DFT results

Q: What does r2SCAN give for CuP4O11 [P-1]?
A: The C24 is -3.7 GPa, the C25 is -2.0 GPa, the C26 is -0.3 GPa, the C34 is -15.2 GPa, the C35 is -5.4 GPa and the C36 is 6.5 GPa.

Q: What does r2SCAN give for Zn<sub>2</sub>Ni<sub>3</sub>La [P6/mmm]?
A: The C11 is 192 GPa, the C12 is 78.8 GPa, the C13 is 83.0 GPa, the C33 is 227 GPa and the C44 is 54.0 GPa.